Computed values

Compound & Space group & Case & Theory & Remark & Defect formation enthalpy ΔHf [eV] \\
\hline
intermetallic HfW2Fe9 & R-3m & neutral point defect V_W, 36-atom cell, chemical potentials of the pure elements & MACE-MPA-0 (machine-learned potential) & - & 3.1 \\
barium titanium oxide (Ba3Ti2O6) & I4/mmm & neutral point defect V_Ba (9-fold site), 44-atom cell, chemical potentials of the pure elements & GAM & doubtful: it includes the strain energy of another functional's geometry & 0.6 \\
Cd3Mg2Se3Te2 & Cm & neutral point defect Cd_Te (next to 1 Cd and 3 Mg), 30-atom cell, chemical potentials of the pure elements & r²SCAN+D3(BJ) & doubtful: it includes the strain energy of another functional's geometry & 4.3 \\
BPSe4 & I-4 & neutral point defect Se_B, 30-atom cell, chemical potentials of the pure elements & HSE06 & doubtful: it includes the strain energy of another functional's geometry & 3.1 \\